{"compound": "BaF4Zn", "space_group": "Cmc21", "method": "r2SCAN+rVV10, at 0 K, by one route", "spontaneous polarization [μC cm⁻²]": 9.2, "experiment": "spontaneous polarisation 9.7 μC/cm²"}
{"compound": "zinc-blende TeZn", "method": "r2SCAN+rVV10, at 0 K, by one route", "spontaneous polarization [μC cm⁻²]": 0}
{"compound": "CdMg4Se5", "space_group": "P3m1", "method": "r2SCAN+rVV10, at 0 K, by one route", "spontaneous polarization [μC cm⁻²]": 50.1}
{"compound": "Bi2FeGaO6", "space_group": "P1", "method": "r2SCAN+U, at 0 K, by one route", "spontaneous polarization [μC cm⁻²]": 152.7}
{"compound": "CsNbSBr4", "space_group": "C2", "method": "r2SCAN, at 0 K, by one route", "spontaneous polarization [μC cm⁻²]": 32.8}
{"compound": "Li2Se3Sn", "space_group": "Cc", "method": "r2SCAN+rVV10, at 0 K, by one route", "spontaneous polarization [μC cm⁻²]": 48.0}
{"compound": "HoBiO3", "space_group": "R3c", "method": "r2SCAN, at 0 K, by one route", "spontaneous polarization [μC cm⁻²]": 112.2}
{"compound": "wurtzite-stannite CdCu2S4Si", "method": "r2SCAN, at 0 K, by one route", "spontaneous polarization [μC cm⁻²]": 66.0}
{"compound": "OZn", "space_group": "F-43m", "method": "r2SCAN+rVV10, at 0 K, by one route", "spontaneous polarization [μC cm⁻²]": 0}
{"compound": "BaF4Fe", "space_group": "Cmc21", "method": "r2SCAN+rVV10, at 0 K, by one route", "spontaneous polarization [μC cm⁻²]": 10.4}
{"compound": "chalcopyrite ZnSiAs2", "space_group": "I-42d", "method": "r2SCAN+rVV10, at 0 K, by one route", "spontaneous polarization [μC cm⁻²]": 0}